We ran r2SCAN+rVV10 on Cs₅Lu₃Cr₂S₁₀ (R-3m) and found that its E_form is -1.74 eV/atom. We ran DFT (r2SCAN) on Ta₃Mo₃BP₂ (P-62m) and found that its net magnetic moment μ is 0.00 μB/atom. We ran r2SCAN+rVV10 on Hg₂As₃Br (C2/c) and found that its net magnetic moment μ is 0.00 μB/atom. When NbGaSi (C2/c) is calculated with DFT (r2SCAN), the B0 is 159 GPa. We ran r2SCAN+rVV10 on aragonite-type AmBO₃ and found that its largest atomic magnetic moment is 5.51 μ_B, its magnetisation μ0M is 0.00 T and its energy by which FM order is favored over the best competing order is -3 meV per magnetic atom. When NaCuBe2As2 (P-3m1) is calculated with HSEsol, the calculated minimum direct band gap is 1.85 eV, the density ρ is 4.54 g/cc and the formation energy with respect to competing phases is 56 meV atom⁻¹. When Eu₂SiSe₄ (P2₁) is calculated with r2SCAN+U, with Eu²⁺ and U = 5 eV, the lowest empty 4f level in r2SCAN+U is 9.9 eV and the position of the highest occupied 4f level (r2SCAN+U) is -0.3 eV. When Li₈Al (I4/mmm) is calculated with DFT-PBE, the net magnetic moment μ is 0.00 μB/atom. When ordered Sc₂Ga₀.₅Al₀.₅ (P-6m2) is calculated with DFT-PBE, the E_form is -0.42 eV/atom. When LiSc₂Mg₂Ti₂C (R-3m) is calculated with DFT-PBEsol, the V/N is 18.6 Å3/atom. We ran DFT (r2SCAN) on LiCaScF₆ (P-31c) and found that its V/N is 12.9 Å3/atom. When KZnCrO₃ (R3m) (start: r²SCAN) is calculated with DFT (r2SCAN), the energy gap Eg of the r²SCAN calculation used as input to G₀W₀ is 2.52 eV.